Simulation summary

crystal  symmetry  method  remark  result
hexagonal LiAg2  P6/mmm  PBE+D3(BJ)  -  mean density of states in a window of roughly ±0.2 eV centred on EF 0.279 states/eV per atom; mean magnitude of the group velocity on the Fermi surface 11.41 10⁵ m/s
cubic WFe2Al  Fm-3m  DFT (PBE)  not the ground state  mean density of states in a window of roughly ±0.2 eV centred on EF 0.807 states/eV per atom; mean magnitude of the group velocity on the Fermi surface 1.827 10⁵ m/s; spin polarisation in the vicinity of the Fermi level 89.04 %; highest spin magnetic moment among all atomic sites 0.544 μ_B
In2GaSb3  Imm2  DFT (PBEsol)  doubtful  Debye temperature from elastic wave velocities 205.6 K
orthorhombic HfTa3Si4  Pmm2  DFT (r2SCAN)  -  calculated bandgap 0.00 eV
rhombohedral ordered NaTa0.5Nb0.5O3  R3  SevenNet-0+D3(BJ) (machine-learned potential)  -  E_f -2.61 eV atom⁻¹
rhombohedral LaB3C3  R3m  DFT-LDA  -  mean density of states in a window of roughly ±0.2 eV centred on EF 0.221 states/eV per atom
cubic RuMnCoSi  F-43m  MACE-MPA-0 (machine-learned potential)  -  volume 12.2 Å³/atom
zincblende Si0.5Ge0.5  F-43m  GFN1-xTB (tight binding)  -  modulus of rigidity (Hill average) 39.16 GPa; E_Hill 100.3 GPa; total energy with respect to the P-3m1 structure -7.46 meV/atom; Poisson's ratio (Voigt–Reuss–Hill average) 0.281; calculated Vickers hardness (empirical relation) 5.914 GPa